Calculated properties

[HSE] SrGaInS4 (P4/nbm): heat of formation = -1.19 eV/atom